First-principles data

RhAl (CsCl prototype), Σ5 (310)[001] symmetric tilt GB, Ta on Al site, areal solute density 1/0.84 nm⁻²; RPBE (remark: not checked against measurements); Rice-Wang change in the work of separation per solute atom (negative if embrittling) (solute at its most stable site on either fracture surface): -0.06 eV
Ga vacancy point defect near the junction of GaN(0001) and Al0.5Ga0.5N lattice-coherent with it in the plane, 4.1 Å into Al0.5Ga0.5N from interface 1, Ga-face (0001) GaN against Al0.5Ga0.5N, site bonded to 4 N; HISS (remark: one site in one model; the defect moves or rebonds away from this site; not converged with the cell's size; the same calculation in HSE06 missed its lab check); transition level above valence band of GaN (+4/+3): 0.50 eV
cubic gallium antimonide in F-43m, tensile loading in the [211] direction, uniaxial stress state; DFT (r2SCAN); distance between the Ga-Sb neighbours that the load stretches most (at 0% tensile strain): 2.657 Å; distance between the Ga-Sb neighbours that the load stretches most (at 1% tensile strain): 2.669 Å; distance between the Ga-Sb neighbours that the load stretches most (at 2.5% tensile strain): 2.688 Å; distance between the Ga-Sb neighbours that the load stretches most (at 5% tensile strain): 2.724 Å; distance between the Ga-Sb neighbours that the load stretches most (at 7.5% tensile strain): 2.764 Å; distance between the Ga-Sb neighbours that the load stretches most (at 10% tensile strain): 2.808 Å
HfHCp adsorbed on Hf/N-terminated HfN(100); rev-vdW-DF2; shortest bond from adsorbate Hf to surface N: 2.11 Å; shortest bond from adsorbate Hf to surface Hf: 3.09 Å; shortest bond from adsorbate C to surface Hf: 2.73 Å; shortest bond from adsorbate H to surface Hf: 2.04 Å; longest Hf-C bond length within the adsorbate: 2.55 Å; longest C-C bond length within the adsorbate: 1.44 Å
the reaction IrCp(CO)2* → Ir(CO)2* + (Cp)* on Ir(111) precovered with 3.7 NH per nm², 1.61 nm² cell; RPBE//rev-vdW-DF2 (remark: the layer has a lower arrangement that the search missed; the search may have missed a lower arrangement of the layer); energy of the transition state relative to the gas-phase reactant: -0.19 eV; energy of the transition state less that on the clean surface, both relative to the gas: 0.74 eV
Si(100)(2×1) with two H atoms per dimer (one on each Si), etch step (*Si)2(*SiH)Si• + COF2(g) → (*Si)2(*SiH)SiF + COF(g) (the dangling bond taking F from COF2), 1.18 nm² surface cell; r2SCAN+rVV10; change in the cell's outward dipole (at the transition state, from the surface before the step): -0.09 e Å; Hirshfeld charge of the reacting Si atom (at the transition state): 0.10 e; Hirshfeld charge of the reacting C atom (at the transition state): 0.25 e; Hirshfeld charge of the reacting F atom (at the transition state): -0.09 e; change in the cell's outward dipole (after the step, with any gaseous product gone, from the surface before the step): -0.12 e Å
the reaction MoF5* + H* → MoF4* + HF* on Mo/Si-terminated tetragonal MoSi2(110); RPBE//rev-vdW-DF2 (remark: this method puts whole depositions too far uphill); reaction energy (each species adsorbed separately): 0.18 eV
single W adatom on bare WC(0001), ending in W; r2SCAN+rVV10 (remark: this method missed its lab check on metal adatoms); adsorption energy from the free atom (negative if bound): -6.129 eV
(2×1)-reconstructed Si0.5Ge0.5(100) with each dimer atom capped by a single Cl, C atom (bonded to 3 H and N; C-N 1.45 Å; one of 6 alike) of intact adsorbed Hf(NMe2)4, surface coverage 0.82 nm⁻²; PBEsol ΔSCF on r2SCAN+rVV10 geometries (remark: not checked against measurements; one random arrangement of the alloy; at best metastable, as a reacted form is lower); core-level C 1s binding-energy shift (relative to C bonded to 3 H and N in gaseous Hf(NMe2)4, a mean over 8 such atoms): 0.09 eV
alpha-cristobalite SiO2 (101) surface carrying 4.9 × 10¹⁴ single silanols/cm², band of the bend of OH bonded to Si (mixed with the Si-O stretch of OH bonded to Si; motion of the slab's own bonds; 2 modes per cell) at the reacting site after the step O-MoOCl3* + H → O-MoOCl2* + HCl (earlier: MoOCl4 binds at O-H and loses Cl as HCl), cell area 1.6 nm²; r2SCAN+rVV10 (remark: such values missed their lab check in r2SCAN+rVV10; the product may have lower forms); harmonic wavenumber (intensity-weighted mean): 915 cm-1
gas-phase oxidative addition of N2H4 to IrCl3 to form Ir(NH2)2Cl3; PBE0-D3(BJ)//ωB97X-D3(BJ) (remark: the same calculation in ωB97M-V missed its lab check on activation energies; strong spin-orbit coupling is left out); activation enthalpy at 298 K (from separated reactants, triplet path): -44.5 kJ/mol
AlN(10-10) with all Al on-top sites singly occupied by NH2 and all N on-top sites by H, band of the antisymmetric N-H stretch of NH2 bonded to Hf (2 modes per cell) at the reacting site before the step N-H* + N-Hf(NH2)3* → (N)2Hf(NH2)2* + NH3 (earlier: HfCl4 binds at N-H and loses Cl as HCl, then NH3 replaces the grafted group's Cl with NH2, releasing HCl (three times)), cell area 0.9 nm²; rev-vdW-DF2; mean length of the stretching bonds: 1.022 Å
2H-MoS2 (P63/mmc) substitutionally doped with vanadium to 5.8×10²⁰ cm⁻³ (3.12% of the molybdenum sites), bulk layered host at its undoped r2SCAN+rVV10 lattice constants, regularly spaced neutral dopants, without spin-orbit effects; HSE06 on r2SCAN+rVV10 geometries (remark: not checked against measurements); energy of the conduction valley at K relative to the valley between Γ and K (undoped host): -0.001 eV; change on doping in the energy of the conduction valley at K relative to the valley between Γ and K: -0.017 eV
hafnon (hafnium orthosilicate), Y_Hf–V_O pair, charge 0, spin 1/2, about Cs symmetry, nucleus: O with 1 Si at 1.62 Å, 1 Hf at 2.11 Å and 1 Y at 2.33 Å, 3.5 Å from the atom with the most spin, mean of 2 alike; r2SCAN on HSE06 geometries (remark: this charge is never the stable one; in a test radical the isotropic part was over 25% off the all-electron value); isotropic ¹⁷O hyperfine coupling a: -5.02 MHz; axial ¹⁷O hyperfine coupling b (A∥ = a + 2b): -2.12 MHz
hexagonal zirconium in P63/mmc, Be diffusing interstitially; optB86b-vdW on r2SCAN geometries (remark: not checked against measurements; activation energies built on it missed their lab check); migration barrier (in all three dimensions): 0.62 eV
gallium zinc oxide (amorphous, 1 Ga per 2 Zn), Zn atom (bonded to 4 O at 1.89 to 2.02 Å) (the higher in coupling of 2 such), defect-free, melt-quenched sample 7; HSE06 on r2SCAN geometries (remark: such values missed their lab check; a learned potential made the glass); quadrupole coupling C_Q of ⁶⁷Zn: 26.7 MHz
amorphous In-Ga-Zn oxide (In:Ga:Zn = 10:1:1), In atom (bonded to 5 O; to 6 O without the defect; 3.85 Å from the defect) at an O vacancy holding two H (charge +2; as one H on metal and a hydroxyl; the missing O was bonded to 3 In and 1 Ga; nearest metals Ga at 1.8 Å, In at 2.2 Å, In at 2.5 Å, In at 2.8 Å and In at 3.6 Å); HSE06 on r2SCAN geometries (remark: such values missed their lab check, which had only other elements; a learned potential made the glass; includes a lasting rearrangement of the glass; the sign means little, as η is near 1); quadrupole coupling C_Q of ¹¹⁵In: 265 MHz
homogeneous gas-phase addition reaction Nb((CH3)3CN)(N(CH3)2)3 + SiH2Cl2 → Nb(SiH2ClNC(CH3)3)(N(CH3)2)3Cl; PW6B95-D3(BJ)//ωB97X-D3(BJ) (remark: not checked against measurements); reaction enthalpy at 298 K: -90.2 kJ/mol
H-covered InN(000-1), reaction AlCH3(g) + H* → AlH(CH3)* (insertion in a surface bond) at a surface N atom, H on three top atoms in four, 1.30 nm² cell; r2SCAN+rVV10; zero-point correction to the activation barrier (from the adsorbed state): -0.17 eV; zero-point correction to the transition-state energy (relative to the separated reactants): -0.09 eV; zero-point correction to the adsorption energy before reaction: 0.08 eV; zero-point correction to the reaction energy (from the separated reactants to the product): -0.01 eV
bixbyite In2O3 in Ia-3, Zr on In's site next to a vacancy of In, in its lowest form at each charge; DFT (r2SCAN) (remark: not checked against measurements); relaxation volume (charge -2, Fermi level at the valence band top): 4.7 Å³; relaxation volume (charge -2, Fermi level at the conduction band bottom): -6.1 Å³; slope of the formation energy with tensile biaxial strain in the (001) plane (charge -2, Fermi level at the valence band top, minimum over orientations): -69 meV/%; slope of the formation energy with tensile biaxial strain in the (001) plane (charge -2, Fermi level at the valence band top, maximum over orientations): -40 meV/%; slope of the formation energy with tensile strain under uniaxial stress along [110] (charge -2, Fermi level at the valence band top, minimum over orientations): -50 meV/%; slope of the formation energy with tensile strain under uniaxial stress along [110] (charge -2, Fermi level at the valence band top, maximum over orientations): 12 meV/%
N2O on clean In0.5Ga0.5As(110), coverage 0.69 × 10¹⁴ cm⁻², molecular state; HSE06-D3//r2SCAN+rVV10 (remark: the same calculation in r2SCAN+rVV10 missed its lab check; the alloy is an ordered stand-in); adsorption energy (negative if bound): -0.34 eV
bare monoclinic HfO2(-111), Cl atom (bonded to 2 Hf of the surface) of reacted SOCl2 (split into ClOS (on Hf and O) and Cl (on Hf)), coverage 0.76 per nm²; HSE06 ΔSCF on r2SCAN+rVV10 geometries (remark: not checked against measurements; other products may be lower); core-level Cl 2p3/2 binding-energy shift (relative to Cl bonded to S in gaseous SOCl2): -2.87 eV
cubic zirconium mononitride in Fm-3m, V_Zr–P complex, P in 1-fold N coordination; PBEsol on rescaled r2SCAN geometries (remark: not checked against measurements); binding energy of interstitial P to the vacancy (positive if they attract, without zero-point energy): 3.02 eV; binding energy of interstitial P to the vacancy (positive if they attract, with zero-point energy from r2SCAN): 3.04 eV
the reaction Mo(PhEt)* → Mo(cyclo[C(CHCH3)CHCHCHCHCH])* + H* on Mo(321), PhEt: ethylbenzene; harmonic transition-state theory on optB88-vdW//rev-vdW-DF2 (remark: the same calculation in rev-vdW-DF2 missed its lab check on barriers; an adsorbate's ring lies on the surface, and has nearly left its metal; the barrier may be too low, as DFT didn't follow the whole path); log10 of the forward rate constant in s⁻¹ (200 °C): 10.7; log10 of the forward rate constant in s⁻¹ (300 °C): 11.2; log10 of the forward rate constant in s⁻¹ (400 °C): 11.6